Within SevenNet-l3i5+D3(BJ) (machine-learned potential), Sn₃S₅Se (P3m1, trigonal) (under uniaxial strain of -1.5% in the [0001] direction) is found to have a volume of 22.9 Å³/atom.